r2SCAN+rVV10 run on Si(111) slab with a single H atom adsorbed on every top-layer atom, band of the antisymmetric Hf-N stretch of N bonded to two C and Hf (mixed with the rock of CH3 bonded to C; skeletal bend at N bonded to two C and Hf; one mode per cell) at the reacting site after the step Si-H* + Hf(NEtMe)4 → Si-Hf(NEtMe)3* + HNEtMe, 1.2 nm² cell (remark: the product may have lower forms) finished: mean length of the stretching bonds = 2.011 Å, Cartesian force constant between the bond's two atoms (along the bond) = 19.7 eV/Å², share of the named motion in the band = 32 %